DFT results

formula, symmetry, case, method, ΔEf [eV atom⁻¹], experiment
wolframite indium niobate, -, -, HSEsol, -2.41, -
MoLa3Si6O18, P3, -, r²SCAN, -3.11, -
TiSnO4, Cmmm, -, r²SCAN, -2.58, -
chalcopyrite SnBeAs2, I-42d, -, rev-vdW-DF2, -0.19, -
WTa3, Immm, -, revTPSS, -0.06, -
Ta16PbSr7O48, Cm, -, HSEsol, -3.13, -
Sc5TeSe4, Immm, -, r²SCAN, -1.67, -
Si2Te, Cmcm, -, optB86b-vdW, 0.03, -
In2ScS4, R-3m, -, r2SCAN+rVV10, -1.14, -
Nb2SnC MAX phase, P63/mmc, -, r²SCAN, -0.49, -
KNaSe2O7, P-1, -, r²SCAN, -1.19, -
Cu3Sr2Ge5, Ibam, -, r²SCAN, -0.36, -
TbTiGe, I4/mmm, -, r²SCAN, -0.82, -
In2Mn3Cl8, C2/m, -, r2SCAN+U+rVV10, -1.40, -
lithium indium oxide (LiInO2), R-3m, -, r²SCAN, -1.93, -
bismuth selenite (Bi2(SeO3)3), Pnma, -, r²SCAN, -1.02, "Bi2(SeO3)3 (phase not stated): formation enthalpy = -1389.9 kJ/mol (polycrystal, 298.15 K, decomposition equilibrium)"
Ti26Zr27C54P, P-1, nonmagnetic calculation, r²SCAN, -0.86, -
Fe4Ni, Fmmm, -, r2SCAN+rVV10, -0.02, -
Sr2AuGe2, C2/m, -, r²SCAN, -0.74, -
ZnBa3O4, I4/mcm, -, r2SCAN+rVV10, -2.44, -
Mo6AlGe, P-4m2, -, r²SCAN, -0.21, -
pyrochlore Nb2Hg2O7, -, -, r²SCAN, -2.00, -
KGdC2O6, Pmc2_1, -, r²SCAN, -2.27, -
ZrOsP, P-62m, -, r²SCAN, -1.01, -